Simulation summary

otherwise H-terminated Si(001)-(2×1), reaction B2H6(g) → BH3* + BH3(g) (dissociative adsorption; one BH3 stays on the Si atom) at the two atoms of one dimer (bare Si and bare Sb), 2.36 nm² surface cell | RPBE//r2SCAN+rVV10 (remark: not checked against measurements; other bonds change too; the surface rearranged as it relaxed) | reaction energy (from the separated reactants to the separated products) 1.29 eV
the gas-phase dissociation CF2Cl⁻ → CF2⁻ + Cl | ωB97M-V//ωB97X-D3(BJ) (remark: not checked against measurements) | dissociation energy at 0 K 3.94 eV
alpha-quartz silicon(IV) oxide [P3221], B_Si–H_i pair, charge 0, C1 symmetry, local vibrational mode: the 3rd highest of 7 | r²SCAN (remark: its lab check passed, but had no case like this) | isotope shift of the harmonic wavenumber (¹⁰B in place of ¹¹B at the defect's B) 33.8 cm-1
gas-phase dissociation 1,3,5-C6H3F3⁻ → C6H2F3 (SMILES Fc1[c]c(F)cc(F)c1) + H⁻, parent molecule: 1,3,5-trifluorobenzene | ωB97M-V//ωB97X-D3(BJ) (remark: not checked against measurements; the ion is at best metastable) | dissociation energy at 0 K 3.76 eV